Simulation summary

Calculations on a sheet of Sb2SSeI2 (Pm) (2 layers) with r2SCAN+D3(BJ) yield an effective mass of electrons of 0.33 m0.

Calculations on the tetragonal Cu₄NiRh(110) surface (P4/mmm, No. 123) (5.4 Å film) with PBEsol+DMFT yield a maximum long-time d-shell magnetic moment in the paramagnetic phase of 0.662 μ_B, a largest instantaneous d-shell moment m_inst of 1.241 μ_B and a quasiparticle mass renormalization of 2.445.

Calculations on a tin dopant on a manganese site in rhombohedral NiMnF₆ (R-3, No. 148) (1 in 4) with r2SCAN+rVV10 yield a ΔE_sub of 0.00 eV.

With HSE06, we obtain for orthorhombic W₅Ta₇ (Cmmm, No. 65) a density of electronic states g(E) within roughly 0.4 eV on either side of the Fermi level of 0.680 states/eV per atom.